Calculated properties

formula	symmetry	lab value	theory	bulk modulus B_0 [GPa]
Hg₂Cd₂ZnTe₅	C2	-	r2SCAN+rVV10	45
Ti₃WMo₂B₄	Amm2	-	r²SCAN	259
antiperovskite Ni₃CuN	-	-	r²SCAN	219
Lu2V2O7	C2/m	-	r2SCAN+rVV10	146
Hf2Al5Ge	P4/mmm	-	r²SCAN	116
Hf₂WO₆	C2/m	-	r2SCAN+U+rVV10	217
Cu8Si	Cmcm	-	r²SCAN	166
Zr₄FeN₂	Cmcm	-	r²SCAN	174
Mo6Fe3NiN2	P21	-	r²SCAN	263
Gd(OH)S	P2₁/m	-	r²SCAN	70
Ti₄AgZn	P4/mmm	-	r²SCAN	122
VW₂MnB₄	Pmm2	-	r²SCAN	301
Ni5Si	Cmmm	-	r²SCAN	228
SrZnNi(PO₄)₂	P1̄	-	r2SCAN+U	92
Sc₈Te	I4/mmm	-	r2SCAN+rVV10	60
SrCeO₃	R3̄	SrCeO3 (orthorhombic perovskite): bulk modulus 110.1 GPa (second-order Birch-Murnaghan fit, high-pressure powder diffraction)	r²SCAN	97
ScHf₆N	C2/c	-	r2SCAN+rVV10	121
Pd₃CuGa	Cmmm	-	r²SCAN	173
Nb₂Ir	P4₂/mnm	-	r2SCAN+rVV10	255
Er₃NiCu₂Al₃	P6̄2m	-	r²SCAN	95
Hf3Al	P63/mmc	-	r²SCAN	113
Na₂Zn₂Si₂O₇	Ama2	-	r²SCAN	71
BiInS₂	P1̄	-	r²SCAN	23
Cs₂HoF₅	Pnma	-	r2SCAN+rVV10	43